PET-OMAD-S (machine-learned potential) run on CdHgSe₄Zn₂ (space group P3m1) finished: elastic constant C44 = 17.06 GPa, Poisson's ratio (Hill average) = 0.344, longitudinal speed of sound in a polycrystal = 3.598 km/s, transverse speed of sound in a polycrystal = 1.752 km/s, elastic Debye temperature = 199.6 K
GFN1-xTB (tight binding) run on Al₄As₄GaN (space group I-4) finished: elastic constant C44 = 42.87 GPa, Poisson's ratio (Hill average) = 0.296, Vickers hardness (empirical estimate) = 4.958 GPa, longitudinal speed of sound in a polycrystal = 5.199 km/s, transverse speed of sound in a polycrystal = 2.797 km/s, elastic Debye temperature = 345.8 K
PET-MAD-S 1.6 (machine-learned potential) run on AuCdLaSb₂ (space group P3m1) finished: elastic constant C44 = 16.97 GPa, Poisson's ratio (Hill average) = 0.298, longitudinal speed of sound in a polycrystal = 3.237 km/s, transverse speed of sound in a polycrystal = 1.736 km/s, elastic Debye temperature = 186.3 K
MACE-MPA-0 (machine-learned potential) run on GaHfIr₂ (space group I4/mmm) finished: elastic constant C44 = 82.45 GPa, Poisson's ratio (Hill average) = 0.353, longitudinal speed of sound in a polycrystal = 4.384 km/s, transverse speed of sound in a polycrystal = 2.092 km/s, elastic Debye temperature = 279.5 K
Stillinger-Weber (force field) run on S₄SeZn₅ (space group R3m) finished: elastic constant C44 = 25.38 GPa, Poisson's ratio (Hill average) = 0.353, longitudinal speed of sound in a polycrystal = 5.234 km/s, transverse speed of sound in a polycrystal = 2.498 km/s, elastic Debye temperature = 305.9 K
DFT (PBEsol) run on AuC₂GeHf₄ (space group P-6m2) finished: elastic constant C44 = 64.15 GPa, Poisson's ratio (Hill average) = 0.297, longitudinal speed of sound in a polycrystal = 4.564 km/s, transverse speed of sound in a polycrystal = 2.453 km/s, elastic Debye temperature = 325.2 K
GFN1-xTB (tight binding) run on InGa3Al2P6 (space group P3m1) finished: elastic constant C44 = 28.62 GPa, Poisson's ratio (Hill average) = 0.289, Vickers hardness (empirical estimate) = 5.243 GPa, longitudinal speed of sound in a polycrystal = 5.823 km/s, transverse speed of sound in a polycrystal = 3.172 km/s, elastic Debye temperature = 372.6 K
PET-OMat-S (machine-learned potential) run on AgCu3Al2 (space group P3m1) finished: elastic constant C44 = 15.18 GPa, Poisson's ratio (Hill average) = 0.419, longitudinal speed of sound in a polycrystal = 4.424 km/s, transverse speed of sound in a polycrystal = 1.651 km/s, elastic Debye temperature = 230.9 K
r2SCAN meta-GGA run on RuTiVW (space group F-43m) finished: elastic constant C44 = 61.55 GPa, Poisson's ratio (Hill average) = 0.357, longitudinal speed of sound in a polycrystal = 5.582 km/s, transverse speed of sound in a polycrystal = 2.633 km/s, elastic Debye temperature = 361.6 K
DFT-LDA run on Ca₄In (space group I4/m) finished: elastic constant C44 = 19.94 GPa, Poisson's ratio (Hill average) = 0.324, longitudinal speed of sound in a polycrystal = 3.703 km/s, transverse speed of sound in a polycrystal = 1.892 km/s, elastic Debye temperature = 194.7 K
PET-OMAD-S (machine-learned potential) run on In3Ga2B2As7 (space group R3m) finished: elastic constant C44 = 29.19 GPa, Poisson's ratio (Hill average) = 0.297, Vickers hardness (empirical estimate) = 4.710 GPa, longitudinal speed of sound in a polycrystal = 4.441 km/s, transverse speed of sound in a polycrystal = 2.386 km/s, elastic Debye temperature = 281.8 K
PET-OMat-S (machine-learned potential) run on In2Ga3As3Sb2 (space group R3m) finished: elastic constant C44 = 23.10 GPa, Poisson's ratio (Hill average) = 0.272, Vickers hardness (empirical estimate) = 3.729 GPa, longitudinal speed of sound in a polycrystal = 3.874 km/s, transverse speed of sound in a polycrystal = 2.169 km/s, elastic Debye temperature = 234.8 K
PET-OMAD-S (machine-learned potential) run on Cd₂S₂Se₃Zn₃ (space group R3m) finished: elastic constant C44 = 20.00 GPa, Poisson's ratio (Hill average) = 0.333, longitudinal speed of sound in a polycrystal = 4.207 km/s, transverse speed of sound in a polycrystal = 2.106 km/s, elastic Debye temperature = 246.3 K
MACE-MPA-0 (machine-learned potential) run on BeGeOs (space group I4mm) finished: elastic constant C44 = 137.0 GPa, Poisson's ratio (Hill average) = 0.274, longitudinal speed of sound in a polycrystal = 5.958 km/s, transverse speed of sound in a polycrystal = 3.327 km/s, elastic Debye temperature = 478.6 K
PET-MAD-S 1.6 (machine-learned potential) run on AgLiMgSe₄Ti (space group I-4) finished: elastic constant C44 = 14.28 GPa, highest zone-centre vibration of the computed cell = 325.6 cm⁻¹, energy of mixing from MgAg2TiSe4 and MgLi2TiSe4 in the I-4 structure = -1.359 meV/atom, Poisson's ratio (Hill average) = 0.377, longitudinal speed of sound in a polycrystal = 3.613 km/s, transverse speed of sound in a polycrystal = 1.605 km/s
SevenNet-l3i5 (machine-learned potential) run on Ag₂CdGeTe₄ (space group I-4) finished: elastic constant C44 = 14.79 GPa, Poisson's ratio (Hill average) = 0.360, longitudinal speed of sound in a polycrystal = 2.929 km/s, transverse speed of sound in a polycrystal = 1.372 km/s, elastic Debye temperature = 142.6 K